DFT results

Within r²SCAN+rVV10, Te substituting for Se (site 3 of 3) in Nb2W2S5Se3 (P1) (1 in 6) is found to have a density of electronic states g(E) within roughly 0.4 eV on either side of the Fermi level of 0.366 states/eV per atom.
A neutral Cu-on-Pt antisite defect (site 2 of 3) in Pt$_{5}$Cu$_{6}$Zn (No. 71) (supercell of 36 atoms) was studied in r²SCAN+D3(BJ) (remark: doubtful: the average over energy may be far from the value at the Fermi level itself, and can even change the other way), where its density of electronic states g(E) within roughly 0.4 eV on either side of the Fermi level equals 0.506 states/eV per atom.
Mn at the Nb position (6-fold site) in Nb$_{2}$V$_{2}$C$_{3}$ (No. 160) (1-in-8 replacement) was studied in optB86b-vdW, where its density of electronic states g(E) within roughly 0.4 eV on either side of the Fermi level equals 0.587 states/eV per atom.
The (11-20) surface of CoPt2Ni (R-3m) (5.3 Å film) was studied in HSE06, where its theoretical band gap E$_{g}$ equals 0.00 eV.
A (10$\bar{1}$0) surface slab of MgLaCu$_{2}$ (thickness t ≈ 8 Å) was studied in HSE06, where its E$_{vac}$ − E$_{F}$ equals 2.96 eV.
Within PBEsol, the (100) facet of MgCu$_{2}$GeSe$_{4}$ (No. 121) (5.7 Å slab) is found to have a γ$_{surf}$ of 0.43 J m⁻².
Within HSE06, K2NaGaI4 (P2/m) is found to have a theoretical widest band gap in the vicinity of the Fermi level of 3.848 eV and a theoretical E$_{gap}$ (HOMO-LUMO) of 3.848 eV.
Within rVV10, P at the Se position (site 2 of 4) in Hf$_{2}$SnS$_{2}$Se$_{4}$ (No. 156) (1-in-16 replacement) (remark: doubtful: the moment doesn't fit the electron count, so bands are partly filled on this k-mesh) is found to have a net magnetic moment of the simulation cell (spin only) of 0.554 μB and a largest local spin magnetic moment μ$_{spin}$ of 0.080 μB.
A neutral In vacancy in La3InO3 (C2/m) (28-atom cell) was studied in PBEsol (remark: doubtful: it relaxed to a cell whose proportions differ from the given one's by over 8%), where its density of electronic states g(E) within roughly 0.4 eV on either side of the Fermi level equals 0.336 states/eV per atom.
AgCuZnGeTe$_{4}$ (No. 82) was studied in r²SCAN+SOC, where its density of electronic states g(E) within roughly 0.4 eV on either side of the Fermi level equals 0.131 states/eV per atom.
Cu at the Cr position in CrRh$_{3}$ (No. 221) (1-in-8 replacement) was studied in r2SCAN (remark: doubtful: it includes the strain energy of another functional's geometry), where its substitution energy equals 0.82 eV.
Within PBEsol, Bi at the Se position (site 1 of 3) in Ag$_{2}$MnSbSe$_{4}$ (No. 31) (doped with 6.25% bismuth) is found to have a lattice parameter a of 8.828 Å, a cell parameter along the b axis of 6.951 Å, a cell length c of 6.765 Å, a mean dopant–neighbour distance over the 4 closest atoms of 2.844 Å and a ΔV/V (per-atom volumes) of 0.503 %.
Ca$_{6}$CuPd$_{2}$Au$_{3}$ (No. 65) was studied in r2SCAN, where its crystallographic density D$_{x}$ equals 6.782 g/cm3, its average nearest-neighbour interatomic distance equals 3.072 Å, its lattice parameter a equals 5.037 Å, its cell parameter along the b axis equals 15.14 Å, its cell length c equals 7.113 Å and its average nearest-neighbor distance around Pd (CN = 8) equals 3.065 Å.
The (110) surface of Ag4Cu (Pmmm) (9.1 Å film) was studied in r2SCAN, where its γ$_{surf}$ equals 0.99 J m⁻².
Within PBEsol, CaSnSe$_{2}$ (No. 123) (remark: doubtful) is found to have an excess enthalpy over a mechanical mixture of Fm$\bar{3}$m SnSe and Fm$\bar{3}$m CaSe of -4.371 meV atom⁻¹.
Within HSE06, S at the Te position in rock-salt gallium telluride (1-in-27 replacement) (remark: doubtful) is found to have a density of electronic states g(E) within roughly 0.4 eV on either side of the Fermi level of 0.399 states/eV per atom.
Ba$_{4}$Mg$_{4}$Pb$_{3}$Ge (No. 107) was studied in r2SCAN, where its crystallographic density D$_{x}$ equals 5.643 g/cm3, its average nearest-neighbour interatomic distance equals 3.162 Å, its lattice parameter a equals 6.952 Å, its cell length c equals 16.33 Å, its average nearest-neighbor distance around Pb (CN = 4) equals 3.050 Å and its average nearest-neighbor distance around Ge (CN = 4) equals 2.876 Å.
Within HISS, the (110) surface of Pt4Pd5Zn4 (I4/m) (20.5 Å film) is found to have an E$_{vac}$ − E$_{F}$ of 4.94 eV.
Al$_{2}$SiSe (No. 122) was studied in PBEsol, where its average volume per atom equals 23.3 Å^3/atom.
The (110) facet of WNi$_{3}$Zn$_{2}$ (No. 123) (11.3 Å slab) was studied in r²SCAN+rVV10, where its E$_{vac}$ − E$_{F}$ equals 4.67 eV.
Pd at the Cu position in Nb$_{5}$Cu$_{4}$Si$_{4}$ (No. 87) (1-in-12 replacement) was studied in WC, where its density of electronic states g(E) within roughly 0.4 eV on either side of the Fermi level equals 0.364 states/eV per atom.
Within r2SCAN, YZrBi (No. 139) is found to have a lattice parameter a of 4.334 Å and a cell length c of 16.97 Å.
Hf at the Al position in β-cobalt aluminide (1-in-16 replacement) was studied in r2SCAN, where its density of electronic states g(E) within roughly 0.4 eV on either side of the Fermi level equals 0.512 states/eV per atom.
A neutral Mg-on-Sr antisite defect in SrMgAgAl$_{2}$ (No. 44) (supercell of 25 atoms) was studied in rev-vdW-DF2, where its density of electronic states g(E) within roughly 0.4 eV on either side of the Fermi level equals 0.452 states/eV per atom.
Within HSE06, the (010) facet of HfAuN (No. 59) (10.1 Å slab) (remark: doubtful) is found to have a density of electronic states g(E) within roughly 0.2 eV on either side of the Fermi level of 0.236 states/eV per atom.
Within PBEsol, CsVS$_{2}$ (No. 15) is found to have a density of electronic states g(E) within roughly 0.2 eV on either side of the Fermi level of 0.561 states/eV per atom and a largest local spin magnetic moment μ$_{spin}$ of 0.399 μB.
Hf$_{4}$ZrC$_{2}$N$_{3}$ (No. 107) was studied in r2SCAN, where its lattice parameter a equals 3.243 Å and its cell length c equals 22.96 Å.
The (110) facet of V$_{3}$Mo$_{2}$Ru (No. 123) (4.3 Å slab) was studied in HSE06, where its E$_{vac}$ − E$_{F}$ equals 4.50 eV.
Within r²SCAN+rVV10, a neutral Hg-on-Zn antisite defect in Hg$_{2}$Zn$_{2}$OF$_{6}$ (No. 227) (44-site supercell, all Δμ = 0 relative to the elemental phases) is found to have a defect formation enthalpy ΔH$_{f}$ of 3.90 eV.
Within vdW-DF-C09, Sr at the Mg position in MgVO$_{2}$ (No. 12) (1-in-8 replacement) is found to have a theoretical E$_{gap}$ (HOMO-LUMO) of 0.157 eV.
Within r²SCAN+D3(BJ)-ATM, the (010) surface of Ca2VO4 (Pbam) (13.7 Å film) is found to have a γ$_{surf}$ of 1.63 J m⁻².
Within HSE06, InAlPAs (No. 24) is found to have a theoretical widest band gap in the vicinity of the Fermi level of 2.046 eV and a theoretical E$_{gap}$ (HOMO-LUMO) of 2.046 eV.